Computed values

We ran r2SCAN on ScHfN₂ (P4/mmm, #123) (superlattice with a 1 + 1 repeat) and found that its density of states within about 0.4 eV of the Fermi level is 0.206 states/eV per atom.

We ran r2SCAN on ThBi3 (Pm-3m) and found that its formation energy is -0.36 eV/atom.